Simulation summary

When Sn2PbSi in R3m is calculated with PBE+SOC, the near-Fermi-level density of states (DOS, window half-width ≈ 0.2 eV) is 0.097 states/eV per atom.

We ran DFT-LDA on NbS2Se2W in Cm and found that its near-Fermi-level density of states (DOS, window half-width ≈ 0.2 eV) is 0.496 states/eV per atom.